First-principles data

interface of PbZr0.5Ge0.5O3 with PbHf0.25Ti0.75O3, strained to SrTiO3 (001) by a dielectric-dependent hybrid+SOC (remark: this method failed a lab check: barrier for electrons) -> band offset CBM(second layer) − CBM(first layer) -0.512 eV
LaMg(100)/InNbO4(110) by r2SCAN+rVV10 with HSE06 band edges (remark: this method failed a lab check: a barrier's change between two metals on one substrate) -> barrier height ΦBn 0.38 eV, barrier height ΦBp 4.49 eV